Calculated properties

* OsAl (#221), isolated 1.95 nm thick (100) slab, 13 atomic layers, both faces Al-terminated: RPBE on rescaled r²SCAN geometries density of states at the Fermi level 0.606 states/(eV atom)
* Ni2Al3 (#164), isolated 0.76 nm thick (10-10) slab, 7 atomic layers, both faces Al-terminated: RPBE on rescaled r²SCAN geometries density of states at the Fermi level 0.287 states/(eV atom)